At the DFT (r2SCAN) level, WTiSi2 [Pmc21] (+0.75% uniaxial strain along [010]) shows a density of states within about 0.2 eV of the Fermi energy of 0.660 states/eV per atom, an energy difference ΔE with respect to the unstrained lattice of 0.820 meV atom⁻¹ and a uniaxial stress σ (positive in tension) of 2.674 GPa.

According to DFT-PBEsol, Li2Be2AsSb [P-6m2] has a lowest optical phonon frequency at Γ (imaginary shown as negative) of -121.6 cm⁻¹, a mean high-frequency relative permittivity of 13.93 and an orientationally averaged refractive index in the long-wavelength limit of 3.732.